Simulation summary

Task: estimate the rev-vdW-DF2//r2SCAN+rVV10 result for the reaction HfCp(NMe2)3 → Hf(NMe2)3* + C5H5* (HfCp(NMe2)3 = (cyclopentadienyl)tris(dimethylamido)hafnium) on H-covered Ru(0001) (1 ML, fcc sites) (surface cell area 1.01 nm²) (remark: r2SCAN+rVV10 missed its lab check on barriers; crowded by its periodic images).
Answer: transition-state energy relative to the separated reactants 1.01 eV

Task: estimate the r2SCAN+rVV10 result for the reaction Si-O + HBr → Si-Br + H-O of one molecule with one Si-O bond in amorphous SiO₂ network (minimum encountered when sampling such bonds) (remark: barely checked against measurements; a learned potential made the glass; probably about 0.2 eV too low, to judge by coupled cluster on molecules).
Answer: saddle-point energy (isolated molecule + pristine glass taken as zero) 0.57 eV

Q: What does rev-vdW-DF2//r2SCAN+rVV10 give for the reaction [C2H5O]* + Hf(NEtMe)4 → NEtMe* + [C2H5O]Hf(NEtMe)3 (Hf(NEtMe)4 = tetrakis(ethylmethylamido)hafnium) at a full inhibitor layer of ethanol (bound by EtOH → C2H5O* + ½ H2; 6.7 per nm²), less one molecule per cell, on W(110) (clean surface) (surface cell area 1.48 nm²) (remark: not checked against measurements; an inhibitor lifts off the surface, over an unknown barrier; from a constrained structure, not a true saddle; the reference layer relaxed to a lower form)?
A: The transition-state energy relative to the separated reactants is 2.79 eV and the activation energy Ea referenced to the adsorbed state is 3.51 eV.

Q: What does rev-vdW-DF2//r2SCAN+rVV10 give for the reaction [C4H10O3P]* + Mo(cht)(CO)3 → [C4H10O3P]Mo(cht)(CO)2* + CO (Mo(cht)(CO)3 = tricarbonyl(cycloheptatriene)molybdenum) at a full inhibitor layer of butylphosphonic acid (bound by BuPO3H2 → PC4H10O3* + ½ H2; 5.6 per nm²), less one molecule per cell, on bare TiN(100) (1.78 nm² cell) (remark: not checked against measurements; a higher saddle may lie on the way; a spectator ligand has slipped on or left its metal)?
A: The transition-state energy relative to the separated reactants is 3.36 eV.

Q: What does optB88-vdW//r2SCAN+rVV10 give for the reaction HfCl4 → HfCl3* + Cl* at a full inhibitor layer of benzenethiol (bound by PhSH + OH* → C6H5S* + H2O; 4.2 per nm²), less one molecule per cell, on amorphous HfO₂ film surface with an areal OH density of 6.7/nm² (surface cell area 1.19 nm²) (remark: not checked against measurements; one patch of a glass that a learned potential made; the top may be a constrained point on the way into the layer)?
A: The transition-state energy relative to the separated reactants is -0.46 eV, the activation energy Ea referenced to the adsorbed state is 0.80 eV and the ΔETS = ETS(with inhibitor) − ETS(without inhibitor), best site on each surface is 1.54 eV.

Q: What does rev-vdW-DF2//r2SCAN+rVV10 give for the reaction N-H* + HfCl4 → N-HfCl3* + HCl at a full inhibitor layer of 2,2,6,6-tetramethyl-3,5-heptanedione (enol) (bound by Hthd + NH2* → C11H19O2* + NH3; 1.7 per nm²), less one molecule per cell, on amorphous Si3N4 with 4.3 NH2 and 4.3 NH per nm² (1.16 nm² cell) (remark: not checked against measurements; its edge-sharing tetrahedra may be unusually reactive; one patch of a glass that a learned potential made; the reference layer relaxed to a lower form; the slab has a lower form)?
A: The transition-state energy relative to the separated reactants is -0.51 eV, the activation energy Ea referenced to the adsorbed state is 1.17 eV, the ΔETS = ETS(with inhibitor) − ETS(without inhibitor), best site on each surface is 0.56 eV, the reaction energy from the separated reactants to the adsorbed products is -0.83 eV and the energy of the separated products relative to the separated reactants is -0.43 eV.

Q: What does ωB97M-V//r2SCAN+rVV10 give for the reaction O-H* + Mo(NMe2)4 → O-Mo(NMe2)3* + HNMe2 (Mo(NMe2)4 = tetrakis(dimethylamido)molybdenum) on amorphous Al₂O₃ film surface with an areal OH density of 7.2/nm² (surface cell area 1.11 nm²) (remark: r2SCAN+rVV10 missed its lab check on barriers; a lower path may exist; a structure isn't fully relaxed; one patch of a glass that a learned potential made; the slab has a lower form)?
A: The transition-state energy relative to the separated reactants is -1.13 eV.

Q: What does r2SCAN+rVV10 give for the reaction Ru(tmm)(CO)3 → Ru(tmm)(CO)2* + CO* (Ru(tmm)(CO)3 = tricarbonyl(trimethylenemethane)ruthenium) at a full inhibitor layer of bis(dimethylamino)dimethylsilane (bound by SiMe2(NMe2)2 → SiC6H17N2* + ½ H2; 2.0 per nm²) on Mo(110) (clean surface) (surface cell area 1.54 nm²) (remark: not checked against measurements; from a constrained structure, not a true saddle; the inhibitors move aside, over an unknown barrier; the top may be a constrained point on the way into the layer)?
A: The transition-state energy relative to the separated reactants is -0.14 eV and the ΔETS = ETS(with inhibitor) − ETS(without inhibitor), best site on each surface is 5.21 eV.

Q: What does r2SCAN+rVV10 give for the reaction O-H* + Ru(EtCp)2 → O-Ru(EtCp)* + EtCpH (Ru(EtCp)2 = bis(ethylcyclopentadienyl)ruthenium) at a full inhibitor layer of ethanol (bound by EtOH + OH* → C2H5O* + H2O; 4.5 per nm²), less one molecule per cell, on hydroxylated monoclinic ZrO2(-111), with 4.5 bridging OH per nm² (1.33 nm² cell) (remark: not checked against measurements)?
A: The transition-state energy relative to the separated reactants is 1.46 eV, the activation energy Ea referenced to the adsorbed state is 2.37 eV, the ΔETS = ETS(with inhibitor) − ETS(without inhibitor), best site on each surface is 0.68 eV, the reaction energy from the separated reactants to the adsorbed products is 0.89 eV and the energy of the separated products relative to the separated reactants is 1.97 eV.

Task: estimate the rev-vdW-DF2 on r2SCAN+rVV10 geometries result for the reaction Sc-O + H2O → Sc-OH + H-O of one molecule with one Sc-O bond in amorphous Sc₂O₃ network (minimum encountered when sampling such bonds) (remark: barely checked against measurements; a learned potential made the glass; probably about 0.2 eV too low, to judge by coupled cluster on molecules; the search is unsure in glasses with a metal; the molecule may have easier ways to react; the attacked bond doesn't fully break).
Answer: saddle-point energy (isolated molecule + pristine glass taken as zero) 0.04 eV

Task: estimate the r2SCAN on r2SCAN+rVV10 geometries result for the reaction Si-H + NH3 → Si-NH2 + H2 of one molecule with one Si-H bond in hydrogenated amorphous silicon carbonitride (SiCN:H) with 39% H (modelled as Si36N22C28H54) (at one 1.49 Å bond picked as typical, with the attacked Si bonded to 1 H and 3 C, and the leaving H to 1 Si) (remark: barely checked against measurements; the glass is a bond-switching model; probably about 0.2 eV too low, to judge by coupled cluster on molecules).
Answer: saddle-point energy (isolated molecule + pristine glass taken as zero) 1.91 eV and ΔE‡ relative to the molecule's lowest minimum beside the bond 1.76 eV

Q: What does optB88-vdW//r2SCAN+rVV10 give for the reaction Ru(tmm)(CO)3 → Ru(tmm)(CO)2* + CO* (Ru(tmm)(CO)3 = tricarbonyl(trimethylenemethane)ruthenium) on Pt(111) (clean surface) (surface cell area 1.07 nm²) (remark: r2SCAN+rVV10 missed its lab check on barriers; its electronic state is in doubt)?
A: The transition-state energy relative to the separated reactants is -3.03 eV.

Q: What does ωB97M-V//r2SCAN+rVV10 give for the reaction [C2H3O2]* + Ru(tmm)(CO)3 → [C2H3O2]Ru(tmm)(CO)2* + CO (Ru(tmm)(CO)3 = tricarbonyl(trimethylenemethane)ruthenium) at a full inhibitor layer of acetic acid (bound by AcOH + OH* → C2H3O2* + H2O; 4.1 per nm²), less one molecule per cell, on amorphous TiO₂ film surface with an areal OH density of 4.1/nm² (surface cell area 1.46 nm²) (remark: not checked against measurements; an unconfirmed saddle; one patch of a glass that a learned potential made)?
A: The transition-state energy relative to the separated reactants is 1.00 eV and the activation energy Ea referenced to the adsorbed state is 1.83 eV.

Task: estimate the r2SCAN+rVV10 result for the reaction Hf(NMe2)4 → Hf(NMe2)3* + NMe2* (Hf(NMe2)4 = tetrakis(dimethylamido)hafnium) at a full inhibitor layer of bis(dimethylamino)dimethylsilane (bound by SiMe2(NMe2)2 → SiC6H17N2* + ½ H2; 0.7 per nm²) on Co(0001) (clean surface) (surface cell area 1.47 nm²) (remark: not checked against measurements; an unconfirmed saddle; the inhibitors move aside, over an unknown barrier).
Answer: transition-state energy relative to the separated reactants -1.48 eV and activation energy Ea referenced to the adsorbed state 0.40 eV

Q: What does HSE06-D3(BJ)//r2SCAN+rVV10 give for the reaction [C4H12NSi]H* + MoO2Cl2 → [C4H12NSi]MoO2Cl* + HCl at a full inhibitor layer of bis(dimethylamino)dimethylsilane (bound by SiMe2(NMe2)2 + 2 H* → SiC4H13N* + C2H7N; 2.0 per nm²) on amorphous WO3 with 4.1 OH per nm² (a model of tungsten's native oxide) (1.46 nm² cell) (remark: not checked against measurements; from a constrained structure, not a true saddle; one patch of a glass that a learned potential made; other bonds change too; the reference layer relaxed to a lower form)?
A: The transition-state energy relative to the separated reactants is -0.01 eV and the activation energy Ea referenced to the adsorbed state is 0.89 eV.

Task: estimate the HSE06-D3(BJ)//r2SCAN+rVV10 result for the reaction MoO2Cl2 → MoO2Cl* + Cl* at a full inhibitor layer of aniline (bound by aniline + OH* → C6H6N* + H2O; 4.3 per nm²), less one molecule per cell, on amorphous InGaZnO4 with 6.9 OH per nm² (1.16 nm² cell) (remark: not checked against measurements; one patch of a glass that a learned potential made; the slab has a lower form).
Answer: transition-state energy relative to the separated reactants -0.07 eV, activation energy Ea referenced to the adsorbed state 1.14 eV and reaction energy from the separated reactants to the adsorbed products -0.84 eV

Q: What does r2SCAN+rVV10 give for the reaction [C4H9S]* + Ru(dmbd)(CO)3 → [C4H9S]Ru(dmbd)(CO)2* + CO (Ru(dmbd)(CO)3 = tricarbonyl(2,3-dimethylbutadiene)ruthenium) at a full inhibitor layer of butanethiol (bound by BuSH → C4H9S* + ½ H2; 6.1 per nm²), less one molecule per cell, on Cu(111) (clean surface) (surface cell area 1.48 nm²) (remark: not checked against measurements; a higher saddle may lie on the way; a spectator ligand has slipped on or left its metal)?
A: The transition-state energy relative to the separated reactants is 2.52 eV and the activation energy Ea referenced to the adsorbed state is 3.13 eV.

Task: estimate the rev-vdW-DF2 on r2SCAN+rVV10 geometries result for the reaction Si-N + H2O → Si-OH + H-N of one molecule with one Si-N bond in silicon-rich amorphous SiN:H containing 13 at.% hydrogen (modeled as Si₅₂N₅₆H₁₆) (at one 1.73 Å bond picked as typical, with the attacked Si bonded to 1 H, 2 N and 1 Si, and the leaving N to 3 Si at angles of 108° and 127° to the bond) (remark: barely checked against measurements; the glass is a bond-switching model; probably about 0.2 eV too low, to judge by coupled cluster on molecules; the attacked bond doesn't fully break).
Answer: saddle-point energy (isolated molecule + pristine glass taken as zero) 1.31 eV